Task: estimate the r²SCAN result for TaTiPt10 [Pmmm].
Answer: average nearest-neighbor distance 2.732 Å, cell parameter a 3.905 Å, lattice constant b 3.995 Å, unit-cell parameter c 11.85 Å and average distance from the Pt site to its 12 nearest neighbors 2.799 Å

Task: estimate the r²SCAN result for Sr2BaNbO6 [C2/m] (on the lattice of Sr2CaNbO6).
Answer: average nearest-neighbor distance 2.078 Å and average distance from the Ba site to its 6 nearest neighbors 2.441 Å

Q: What does HSE06+D3 give for BiAs5Se6Te3 [P3m1] (on the lattice of BiSb5Se6Te3)?
A: The average nearest-neighbor distance is 2.776 Å and the average distance from the As site to its 6 nearest neighbors is 2.846 Å.

Q: What does GGA-PBEsol give for UCu2P2O10 [C2/m] (+3% biaxial strain in the (010) plane, other dimensions held)?
A: The average nearest-neighbor distance is 1.659 Å, the shortest bond length from O to its first coordination sphere is 1.525 Å and the maximum distance from O to its first-shell neighbors is 1.807 Å.

Task: estimate the r²SCAN result for ZrV2S4 [Cm] (on the lattice of ZrV2Se4).
Answer: average nearest-neighbor distance 2.557 Å and average distance from the S site to its first coordination shell 2.629 Å

Task: estimate the r²SCAN result for AuAgZn2In2 [P3m1] (on the lattice of AuAgCu2In2).
Answer: average nearest-neighbor distance 2.688 Å and average distance from the Zn site to its first coordination shell 2.949 Å

Task: estimate the GGA-PBEsol result for BaMn2Al2 [I4/mmm] (on the lattice of BaMn2Sn2).
Answer: average nearest-neighbor distance 2.860 Å and average distance from the Al site to its 5 nearest neighbors 2.745 Å

Q: What does GGA-PBEsol give for TiFe4Ir [F-43m] (+2.4% uniaxial strain along [001], other dimensions held)?
A: The average nearest-neighbor distance is 2.457 Å, the shortest bond length from Ir to its first coordination sphere is 2.735 Å and the maximum distance from Ir to its first-shell neighbors is 2.872 Å.

Task: estimate the r²SCAN result for Ta2WGe2 [P4/mbm] (+3% biaxial strain in the (001) plane, other dimensions held).
Answer: average nearest-neighbor distance 2.654 Å, shortest bond length from W to its first coordination sphere 2.663 Å and maximum distance from W to its first-shell neighbors 2.663 Å

Task: estimate the r²SCAN result for SrGa2 [P6/mmm] (+4.5% uniaxial strain along [1-100], other dimensions held).
Answer: average nearest-neighbor distance 2.839 Å, shortest bond length from Sr to its first coordination sphere 3.470 Å and maximum distance from Sr to its first-shell neighbors 3.540 Å

Task: estimate the r²SCAN result for PdPtLiZn [I4/mmm] (on the lattice of PdPtAuZn).
Answer: average nearest-neighbor distance 2.677 Å and average distance from the Li site to its 12 nearest neighbors 2.844 Å

Task: estimate the HSE result for ordered Si0.5Ge2.5N4 [Pm] (+3.6% shear strain between [001] and [010]).
Answer: average nearest-neighbor distance 1.798 Å, shortest bond length from Ge to its first coordination sphere 1.814 Å and maximum distance from Ge to its first-shell neighbors 1.863 Å

Q: What does HSE give for YLuAl2O6 [P-3m1] (on the lattice of YLuSc2O6)?
A: The average nearest-neighbor distance is 2.040 Å and the average distance from the Al site to its 5 nearest neighbors is 2.002 Å.

Q: What does r²SCAN give for La2Au3Sn6 [I4mm] (on the lattice of La2Cu3Sn6)?
A: The average nearest-neighbor distance is 2.811 Å and the average distance from the Au site to its first coordination shell is 2.717 Å.

Task: estimate the r²SCAN+D3(BJ) result for BaPbBr [R-3m] (on the lattice of BaPbI).
Answer: average nearest-neighbor distance 3.204 Å and average distance from the Br site to its 3 nearest neighbors 3.245 Å

Task: estimate the HSE result for HgAs2 [Pna21] (on the lattice of ZnAs2).
Answer: average nearest-neighbor distance 2.379 Å and average distance from the Hg site to its 4 nearest neighbors 2.536 Å

Q: What does GGA-PBEsol give for Co9ZnGa2 [P4/mmm] (on the lattice of Cu9ZnGa2)?
A: The average nearest-neighbor distance is 2.565 Å and the average distance from the Co site to its 12 nearest neighbors is 2.573 Å.

Task: estimate the r²SCAN result for Ti6ZnGa [Pm-3] (+4.5% biaxial strain in the (001) plane, other dimensions held).
Answer: average nearest-neighbor distance 2.654 Å, shortest bond length from Zn to its first coordination sphere 2.847 Å and maximum distance from Zn to its first-shell neighbors 2.944 Å

Q: What does GGA-PBEsol give for Hf2MnCo3 [R-3m] (-1.5% biaxial strain in the (0001) plane, other dimensions held)?
A: The average nearest-neighbor distance is 2.499 Å, the shortest bond length from Hf to its first coordination sphere is 2.762 Å and the maximum distance from Hf to its first-shell neighbors is 2.929 Å.

Q: What does GGA-PBEsol give for Co2CuAl [P4/mmm] (on the lattice of Ru2CuAl)?
A: The average nearest-neighbor distance is 2.550 Å and the average distance from the Co site to its 8 nearest neighbors is 2.550 Å.

Task: estimate the GGA-PBEsol result for Mn7NiN2 [P4/mmm] (on the lattice of Mn7PdN2) (remark: doubtful).
Answer: average nearest-neighbor distance 2.022 Å and average distance from the Ni site to its 12 nearest neighbors 2.733 Å

Task: estimate the HSE result for BaAg2GeSe2Te2 [Fmm2] (on the lattice of BaAg2SiSe2Te2).
Answer: average nearest-neighbor distance 2.647 Å and average distance from the Ge site to its 4 nearest neighbors 2.459 Å

Task: estimate the HSE result for ordered Mg0.25Zn0.75Se0.125S0.125Te0.75 [Cm] (on the lattice of Cd2Zn6SeSTe6).
Answer: average nearest-neighbor distance 2.588 Å and average distance from the Mg site to its 4 nearest neighbors 2.651 Å

Task: estimate the r²SCAN result for LuCu6N8 [Fm-3m] (on the lattice of LuCu6O8).
Answer: average nearest-neighbor distance 1.928 Å and average distance from the N site to its 3 nearest neighbors 1.899 Å